First-principles data

Crystal, Space group, Case, Functional, Remark, Result
NaAu3ZrTe4, P-42m, -3.6% biaxial strain in the (100) plane, r2SCAN+SOC, -, "energy relative to the unstrained cell 15.83 meV/atom; mean in-plane stress, positive in tension -2.363 GPa"
tetragonal ordered InSb0.5As0.5, P-4m2, "+1% [110] uniaxial strain, lateral dimensions fixed", r²SCAN, -, "energy relative to the unstrained cell 0.615 meV/atom; uniaxial stress, positive in tension 0.667 GPa"
D03 AlFe3, -, +0.75% axial strain in the [110] direction, PET-OMat-S (machine-learned potential), -, "energy relative to the unstrained cell 0.187 meV/atom; uniaxial stress, positive in tension 0.643 GPa"
Ba2ZnF6, I4/mmm, -2% biaxial strain in the (110) plane, PET-OMAD-S+D3(BJ) (machine-learned potential), -, "energy relative to the unstrained cell 3.366 meV/atom; mean in-plane stress, positive in tension -1.877 GPa"
triclinic PdCo3Fe, P-1, +1.5% axial strain in the [010] direction, MACE-MPA-0 (machine-learned potential), -, "energy relative to the unstrained cell 1.561 meV/atom; uniaxial stress, positive in tension 2.761 GPa"
tetragonal MoNb7, P4/mmm, -1.5% (110) biaxial strain, PET-MAD-S 1.6 (machine-learned potential), -, "energy relative to the unstrained cell 3.119 meV/atom; mean in-plane stress, positive in tension -1.787 GPa"
monoclinic TiSb3P, Pm, +3% axial strain in the [010] direction, PET-OMAD-S (machine-learned potential), -, "energy relative to the unstrained cell 3.460 meV/atom; uniaxial stress, positive in tension 1.605 GPa"
monoclinic Ga2LaAg3O6, C2/m, +2% axial strain in the [100] direction, PET-OMat-S (machine-learned potential), -, "energy relative to the unstrained cell 2.232 meV/atom; uniaxial stress, positive in tension 2.452 GPa"
In6Al3GaP10, Pm, -1.5% biaxial strain in the (100) plane, MACE-MPA-0 (machine-learned potential), -, "energy relative to the unstrained cell 5.198 meV/atom; mean in-plane stress, positive in tension -2.319 GPa"
rhombohedral Sb4Te3, R-3m, +5.4% shear deformation between [11-20] and [0001], LDA, -, energy relative to the unstrained cell 12.83 meV/atom; shear stress 2.465 GPa
orthorhombic MoW2Ta3, Cmmm, -0.5% (100) biaxial strain, PBEsol, doubtful, energy relative to the unstrained cell 0.714 meV/atom
C12H8AuN5O3, C2, +1.5% biaxial strain in the (001) plane, PET-OMat-S+D3(BJ) (machine-learned potential), -, "energy relative to the unstrained cell 0.470 meV/atom; mean in-plane stress, positive in tension 0.413 GPa"
cubic Cr2FeS4, Fd-3m, +1% axial strain in the [001] direction, PET-OMat-S (machine-learned potential), -, "energy relative to the unstrained cell 0.446 meV/atom; uniaxial stress, positive in tension 0.818 GPa"
orthorhombic ordered Cd0.5Hg0.5S, Pna21, +1.5% (001) biaxial strain, PET-OMat-S (machine-learned potential), -, "energy relative to the unstrained cell 3.207 meV/atom; mean in-plane stress, positive in tension 1.281 GPa"
monoclinic Al4BaO7, C2/c, "+3.6% [001] uniaxial strain, lateral dimensions fixed", r²SCAN, doubtful: two programs disagree under PBEsol, energy relative to the unstrained cell 10.52 meV/atom
Cd2Al2SiGeO8F2, C2, "-2.4% uniaxial strain along [010], other dimensions held", PET-OMAD-S (machine-learned potential), -, "energy relative to the unstrained cell 5.981 meV/atom; uniaxial stress, positive in tension -7.399 GPa"
rhombohedral Al3In4NAs6, R3m, +4.5% (0001) biaxial strain, PET-OMAD-S+D3(BJ) (machine-learned potential), -, "energy relative to the unstrained cell 36.28 meV/atom; mean in-plane stress, positive in tension 5.281 GPa"
cubic HgTe, F-43m, -3% (110) biaxial strain, B1WC, -, "energy relative to the unstrained cell 14.40 meV/atom; mean in-plane stress, positive in tension -2.197 GPa"
HgSb2SeSCl2, Cm, "+2% biaxial strain in the (100) plane, other dimensions held", PET-OMat-S (machine-learned potential), doubtful: it relaxed to a cell whose proportions differ from the given one's by over 8%, "energy relative to the unstrained cell 2.154 meV/atom; mean in-plane stress, positive in tension 0.510 GPa"
tetragonal FeMn3Y2Si4, P-4m2, +1.5% shear deformation between [001] and [110], PET-OMat-S (machine-learned potential), -, energy relative to the unstrained cell 0.939 meV/atom; shear stress 1.278 GPa
Fe3CoPt2Ni2, Pmmm, -0.75% uniaxial strain along [100], MACE-MPA-0 (machine-learned potential), -, "energy relative to the unstrained cell 0.354 meV/atom; uniaxial stress, positive in tension -1.183 GPa"
monoclinic HfS2Br2, C2/m, +4.5% (001) biaxial strain, HSE06+D3, doubtful: two programs disagree under rev-vdW-DF2, energy relative to the unstrained cell 27.75 meV/atom
Sb2AsS2, C2/m, "+2.25% biaxial strain in the (001) plane, other dimensions held", r2SCAN+D3(BJ), -, "energy relative to the unstrained cell 6.597 meV/atom; mean in-plane stress, positive in tension 1.804 GPa"
tetragonal AlNi7Ge2, I4/mmm, "+1.5% biaxial strain parallel to (001), zero out-of-plane strain", MACE-MPA-0 (machine-learned potential), -, "energy relative to the unstrained cell 5.417 meV/atom; mean in-plane stress, positive in tension 4.429 GPa"
tetragonal AgLa5S8, I-4, -0.8% (100) biaxial strain, MACE-MPA-0 (machine-learned potential), -, "energy relative to the unstrained cell 1.183 meV/atom; mean in-plane stress, positive in tension -1.029 GPa"
Sn2PtS6, C2/m, "-1.5% biaxial strain in the (001) plane, other dimensions held", PET-OMat-S+D3(BJ) (machine-learned potential), -, "energy relative to the unstrained cell 3.587 meV/atom; mean in-plane stress, positive in tension -1.927 GPa"
Li7TaO6, R3, +0.5% biaxial strain in the (10-10) plane, PET-MAD-S 1.6+D3(BJ) (machine-learned potential), -, "energy relative to the unstrained cell 0.315 meV/atom; mean in-plane stress, positive in tension 1.072 GPa"
monoclinic PbIn4Ge3Te4, Pm, +2.25% (001) biaxial strain, HSE06+D3(BJ), doubtful, energy relative to the unstrained cell 5.861 meV/atom
trigonal CdHgSeTe, P3m1, -1.2% axial strain in the [1-100] direction, PET-MAD-S 1.6 (machine-learned potential), -, "energy relative to the unstrained cell 0.556 meV/atom; uniaxial stress, positive in tension -0.451 GPa"
monoclinic TiZrHf2O8, Pm, +2% axial strain in the [001] direction, PET-MAD-S 1.6 (machine-learned potential), -, "energy relative to the unstrained cell 1.037 meV/atom; uniaxial stress, positive in tension 0.838 GPa"
trigonal ordered In0.5Al0.5As, P3m1, "-3% biaxial strain parallel to (11-20), zero out-of-plane strain", LAK, -, "energy relative to the unstrained cell 25.03 meV/atom; mean in-plane stress, positive in tension -5.247 GPa"
trigonal PdCoSrO6, P-31m, -2% axial strain in the [0001] direction, PBEsol, doubtful, energy relative to the unstrained cell 1.441 meV/atom